Calculated properties

InGaPSb (R3m)
functional: DFT (PBE)
cell volume per atom: 28.4 Å³ per atom

ordered Zr0.5Ti0.5O2 (100) (Pmn2_1, no. 31), 7.8 Å slab
functional: MACE-MPA-0+D3(BJ) (machine-learned potential)
γ_surf: 0.61 J m-2

HfGeO4 (Cmmm, no. 65)
functional: DFT (PBE)
formation enthalpy: -2.44 eV atom⁻¹

zinc-blende AlAs
functional: DFT-LDA
computed widest band gap in the vicinity of the Fermi level: 1.442 eV
computed energy of the lowest unoccupied state relative to the highest occupied state: 1.442 eV
expt.: band gap 2.16 eV (approximate)

rutile TiO2 (P42/mnm), (100) surface, 4.6 Å film
functional: MACE-MPA-0 (machine-learned potential)
γ_surf: 0.57 J m-2
expt.: TiO2 (rutile, P42/mnm): mean surface energy 2.2 J/m² (calorimetry)

MgSn3O4 (magnesium tin oxide) (I4mm, no. 107), two-dimensional crystal, 1 layer thick
functional: PBE0@PBE
computed energy gap: 4.15 eV

Ag-Cu-Al compound AgCuAl (Imm2, no. 44), Cd-for-Al substitution, 11.1% Cd substitution
functional: TPSS
near-Fermi-level density of states (DOS, window half-width ≈ 0.4 eV): 0.233 states/eV per atom

TiNbAlC (titanium niobium aluminum carbide) (P-6m2, no. 187)
functional: MACE-MPA-0 (machine-learned potential)
minimum optical phonon frequency ω_min at the Γ point (imaginary modes negative): 78.70 cm⁻¹